{"formula": "Sr2Pd2Ge", "sg": "Fdd2", "case": "(100) surface, ending in half a plane of Ge over SrPd, SrPd, Ge and SrPd", "xc": "DFT-r2SCAN", "isotropic part of the surface stress tensor (positive for tension) [N/m]": 0.8}
{"formula": "CaHfPt2", "sg": "P4/mmm, tetragonal", "case": "(001) slab, half a plane of Ca termination above Pt", "xc": "DFT-r2SCAN", "isotropic part of the surface stress tensor (positive for tension) [N/m]": 1.3}
{"formula": "Ti4O5", "sg": "I4/m", "case": "(001) surface, ending in Ti4O5 over Ti4O5", "xc": "DFT-r2SCAN", "isotropic part of the surface stress tensor (positive for tension) [N/m]": 3.1}
{"formula": "La11Mn3C18", "sg": "R-3, rhombohedral", "case": "(11-20) slab, half a plane of La termination above 3 C", "xc": "DFT-r2SCAN", "isotropic part of the surface stress tensor (positive for tension) [N/m]": 0.7}
{"formula": "NaPrTe2", "sg": "Fd-3m, cubic", "case": "(100) slab, NaPrTe2 termination above NaPrTe2", "xc": "r²SCAN+rVV10", "remark": "4f levels left out", "isotropic part of the surface stress tensor (positive for tension) [N/m]": 0.4}
{"formula": "TiGeTe6", "sg": "C2/m, monoclinic", "case": "(20-1) slab, Te termination above Te and Te", "xc": "r²SCAN+rVV10", "isotropic part of the surface stress tensor (positive for tension) [N/m]": 0.1}
{"formula": "FeB4", "sg": "Pnnm", "case": "(010) surface, ending in half a plane of Fe over B", "xc": "DFT-r2SCAN", "isotropic part of the surface stress tensor (positive for tension) [N/m]": 9.5}
{"formula": "TbCo2B2", "sg": "I4/mmm, tetragonal", "case": "(103) slab, Co termination above TbB2", "xc": "DFT-r2SCAN", "isotropic part of the surface stress tensor (positive for tension) [N/m]": 1.4}
{"formula": "ScRhSi2", "sg": "Pnma, orthorhombic", "case": "(101) slab, Sc termination above Si", "xc": "DFT-r2SCAN", "isotropic part of the surface stress tensor (positive for tension) [N/m]": 2.6}
{"formula": "delta-NiIn", "case": "(100) slab, half a plane of In termination above Ni", "xc": "DFT-r2SCAN", "isotropic part of the surface stress tensor (positive for tension) [N/m]": 1.9}
{"formula": "CaMgOS", "sg": "Pca21", "case": "(010) surface, ending in CaS over MgO", "xc": "DFT-r2SCAN", "isotropic part of the surface stress tensor (positive for tension) [N/m]": 1.2}
{"formula": "B2 ZrRu", "sg": "Pm-3m", "case": "(110) surface, ending in ZrRu over ZrRu", "xc": "DFT-r2SCAN", "isotropic part of the surface stress tensor (positive for tension) [N/m]": 3.1}